thermal ALD of TaSi2 on Si-terminated TaSi2(10-12) from Ta((CH3)3CN)(N(CH3)2)3, then SiCl4, then H2 (doses: 10 Pa for 2 s then 100 Pa for 10 s then 100 Pa for 10 s, with 5 s purges) was studied in a mean-field microkinetic model on rev-vdW-DF2 (worse than guessing on published processes) (remark: this model missed its lab check; growth from the precursor alone may be false; the model has no sink for the precursor's carbon, so any that stays limits growth; saturation is unsure, as dense layers rebuild the surface; no growth of TaSi2, with solid TaC favoured; that may be false, as this functional puts deposition too far uphill), where its net Si growth per cycle (100 °C) equals 0.00 atoms/nm² and its net Ta growth per cycle (100 °C) equals 0.00 atoms/nm².